DFT results

According to vdW-DF, an Ag atom occupying a Hg lattice site (Ag_Hg) in Cu2 Hg1 O4 (I41/a, tetragonal) (1/4 substitution) has a net spin magnetic moment per cell of 1 Bohr magnetons and a maximum spin magnetic moment on a single atom of 0.228 Bohr magnetons.